DFT results

- Ba-Cu-Bi compound BaCuBi in P-6m2, no. 187: PET-OMAD-S (machine-learned potential) heat of formation -0.52 eV per atom
- CaMg3As2N6 in P1, no. 1: LDA (remark: doubtful: it includes the strain energy of another functional's geometry) heat of formation -0.92 eV per atom
- In6PAs3Sb2 in P3m1, no. 156: GAM heat of formation -0.04 eV per atom
- Mg-Zr-Zn compound Mg2ZrZn6 in P6/mmm, no. 191: r2SCAN heat of formation -0.17 eV per atom
- In4P2AsSb in I-4, no. 82: AM05 heat of formation -0.16 eV per atom
- Sr-Rh-Ag compound Sr2RhAg in P4/mmm, no. 123: TM heat of formation -0.06 eV per atom
- In3Al3P5Bi in P3m1, no. 156: optB86b-vdW (remark: doubtful: it includes the strain energy of another functional's geometry) heat of formation -0.26 eV per atom
- NbCu2Pt in P4/mmm: HSE06 (remark: doubtful: it includes the strain energy of another functional's geometry) heat of formation -0.01 eV per atom